Calculated properties

With DFT-r2SCAN, we obtain for the (001) surface of Mn5Fe5Ga2 [C2/m] a surface energy of 1.81 J/m2.

Calculations on the (111) surface plane of L12 Pt3Nd with DFT (LDA) yield a surface energy of 1.75 J/m2.